Simulation summary

Calculations on the reaction Zn (adatom) + Ga (top layer) → Zn (top layer) + Ga (adatom) (an adatom's exchange into the top layer) on adsorbate-free GaN(11-20) (surface cell area 1.14 nm²) with r2SCAN+rVV10 yield a ΔZPE‡ of -0.04 eV and a ΔZPE of reaction of -0.01 eV.